At the PBE level, W$_{2}$TaN$_{3}$ (R32) (+3% (0001) biaxial strain) shows a density of states N(E) averaged over approximately E$_{F}$ ± 0.2 eV of 0.496 states/eV per atom, an elastic strain energy of 37.06 meV/atom and a mean in-plane normal stress in the tension-positive convention of 17.66 GPa.